Calculated properties

CaBe31Te32 (space group P-43m) / r2SCAN / ΔHf: -0.47 eV per atom
PdSe (space group P4₂/mbc, tetragonal) / HSE06 / calculated VBM–CBM gap: 0.92 eV [expt.: PdSe (B34, P42/m): band gap = 0.2 eV (polycrystal, thermal gap, n-type)]
NaCa₁₄RuO₃₂ (space group Imm2, orthorhombic) / r2SCAN / ΔHf: -1.88 eV per atom
YZr15O12N13 (space group R3), (40-41) surface / r2SCAN / E_surf: 1.23 J/m2